According to rev-vdW-DF2, Sn₂Te₃S in #8 (+3% biaxial (010) strain at constant perpendicular cell length) has an average DOS within approximately ±0.4 eV of the Fermi level of 0.561 states/eV per atom, a total energy per atom referenced to zero strain of 11.55 meV atom⁻¹ and an average in-plane stress (tensile positive) of 1.932 GPa.
At the PBEsol level, Au₃Ag₂Cu₇ in #115 (remark: doubtful) shows an average DOS within approximately ±0.4 eV of the Fermi level of 0.249 states/eV per atom.
At the r²SCAN level, Pt₄S₃Se₃Te₂ in #6 (uniaxial [010] strain of -0.8%) shows an average DOS within approximately ±0.4 eV of the Fermi level of 0.185 states/eV per atom.
At the r²SCAN level, HfTi₆N₇ in #139 (+1% (001) biaxial strain) shows an average DOS within approximately ±0.4 eV of the Fermi level of 0.418 states/eV per atom, a total energy per atom referenced to zero strain of 3.851 meV atom⁻¹ and an average in-plane stress (tensile positive) of 6.276 GPa.
At the r2SCAN+D3(BJ) level, Si₇C₆Ge in #8 shows an average DOS within approximately ±0.4 eV of the Fermi level of 0.109 states/eV per atom.
At the LAK level, V₄AlC₃ MAX phase shows an average DOS within approximately ±0.4 eV of the Fermi level of 0.403 states/eV per atom.
According to r²SCAN, TaNb₂C₃ in #12 has an average DOS within approximately ±0.4 eV of the Fermi level of 0.396 states/eV per atom.
According to PBE, ZrV₅CN₅ in #156 (+2% (0001) biaxial strain) has an average DOS within approximately ±0.4 eV of the Fermi level of 0.506 states/eV per atom.
According to MS2, ZrTiN2 in C2/m (-4.5% uniaxial strain along [001]) has an average DOS within approximately ±0.4 eV of the Fermi level of 0.372 states/eV per atom.
At the PW91 level, Pt₂SSe₃ in #12 shows an average DOS within approximately ±0.4 eV of the Fermi level of 0.222 states/eV per atom.
At the r²SCAN level, Sn₃Si₄C₃Ge₄ in #160 (pressurized to 2 GPa) shows an average DOS within approximately ±0.4 eV of the Fermi level of 0.259 states/eV per atom.
At the LDA (VWN) level, WTa3Se2Te6 in P3m1 (remark: doubtful) shows an average DOS within approximately ±0.4 eV of the Fermi level of 0.631 states/eV per atom.
At the PBEsol level, Ag₁₁CuSn₄ in #38 (+2.4% biaxial (001) strain at constant perpendicular cell length) shows an average DOS within approximately ±0.4 eV of the Fermi level of 0.270 states/eV per atom, a total energy per atom referenced to zero strain of 13.46 meV atom⁻¹ and an average in-plane stress (tensile positive) of 4.623 GPa.
Experimentally, MnPd (P4/mmm) has an ordered moment of 4.4 μB (for Mn, neutron diffraction). According to PBE, B2 MnPd in #221 has an average DOS within approximately ±0.4 eV of the Fermi level of 0.594 states/eV per atom, a largest single-site spin moment (m_max) of 3.896 μB, an orientationally averaged unscreened plasma frequency of 4.968 eV and a product of resistivity and electron mean free path, averaged over directions of 8.136 10⁻¹⁶ Ω m².
At the PBE level, Ir₆Li₆Zn₂SnGe in #42 shows an average DOS within approximately ±0.4 eV of the Fermi level of 0.415 states/eV per atom.
At the PBEsol level, Ti₄V₄CN₇ in #38 shows an average DOS within approximately ±0.4 eV of the Fermi level of 0.595 states/eV per atom and a spin polarisation of the electronic states near the Fermi level of 12.71 %.